Simulation summary

La3CoAl3Si2, (10-10) film, about 12 Å thick (on the ordered crystal's own axes), with Y for the outermost La by rMS-RPBEl → work function 3.08 eV
scandium titanium arsenide Sc2TiAs3 (space group I4/mmm, #139), (110) slab, 8.0 Å film by MVS → work function 4.01 eV